Computed values

Calculations on the monoclinic BaNi₂As₂(110) surface [C2/m, No. 12] (11.8 Å thick layer) with PET-OMat-S (machine-learned potential) yield an E_surf of 0.51 J/m². With PBEsol, we obtain for a neutral silicon-site vacancy (site 5 of 5) in monoclinic Si₅C₃Ge₂ [Cm, No. 8] (30-atom supercell, elemental reference states) (remark: doubtful: it includes the strain energy of another functional's geometry) a ΔEf of 0.30 eV. With vdW-DF-cx, we obtain for tin-site antimony (site 1 of 2) in monoclinic ordered Sn₀.₂Ge₀.₈ [Cm, No. 8] (1/6 substitution) (remark: doubtful: it includes the strain energy of another functional's geometry) a substitution energy E_sub of 0.48 eV. With PBE, we obtain for the (001) surface of rock-salt HfC [Fm-3m] (11.5 Å film) a N(E) within ~0.2 eV of EF of 0.147 states/eV per atom. With r2SCAN, we obtain for the monoclinic B₄N₃P(010) surface [Cm, No. 8] (6.8 Å thick layer) an average nearest-neighbor distance of 1.574 Å, a film thickness t from the outermost nuclear positions of 6.462 Å and a shortest interatomic distance of 1.457 Å. Calculations on a sheet of MoTeSe [C2/m] (1 layer) with GLLB-SC yield a CBM effective mass of 0.51 m_0. With PBEsol, we obtain for oxygen-site nitrogen (site 3 of 8) in monoclinic ordered Sn₀.₅Si₀.₅O₂ [P2₁, No. 4] (1/16 substitution) a largest atomic spin magnetic moment of 0.525 Bohr magnetons. With HSE06+D3(BJ), we obtain for orthorhombic ordered Sn₀.₅Ge₀.₅TiO₄ [Pmmm, No. 47] (remark: doubtful: it includes the strain energy of another functional's geometry) a mixing enthalpy with respect to Pmmm GeTiO₄ and Pmmm SnTiO₄ of 16.16 meV/atom. With r2SCAN, we obtain for the (11-20) surface of In3GaAlSb5 [R3m] (6.8 Å film) an average nearest-neighbor distance of 2.743 Å, a film thickness t from the outermost nuclear positions of 5.234 Å and a shortest interatomic distance of 2.631 Å. With PBE, we obtain for the cubic MoSBr(001) surface [F4̄3m, No. 216] (15.1 Å thick layer) an E_surf of 0.25 J/m². With LDA, we obtain for the alpha-lanthanum dicarbide(110) surface (5.6 Å thick layer) (remark: doubtful: it includes the strain energy of another functional's geometry) an E_surf of 0.78 J/m². Calculations on sulfur-site bromine in monoclinic Mg₃S₂Se [C2/m, No. 12] (+2% biaxial strain in the (112̄0) plane (cubic {110}), 1 in 8 substituted) with MACE-MPA-0 (machine-learned potential) yield a substitution energy E_sub of 1.02 eV. With PBE, we obtain for trigonal NbMo₂ [P3̄m1, No. 164] (remark: doubtful) an average Fermi velocity of 7.361 10⁵ m/s. With PBE, we obtain for the trigonal ordered Mg₀.₅Cd₀.₅Te(112̄0) surface [P3m1, No. 156] (4.6 Å thick layer) an E_surf of 0.20 J/m². With PBE, we obtain for the zincblende zinc sulfide(110) surface (15.1 Å thick layer) a calculated Eg of 2.40 eV. Experiment gives bulk ZnS (zinc-blende, F-43m) a band gap of 3.67 eV (298 K, direct, optical absorption). With PBEsol, we obtain for the fcc cobalt(311) surface (13.8 Å thick layer) (remark: doubtful) a DOS at EF of 1.187 states/eV per atom.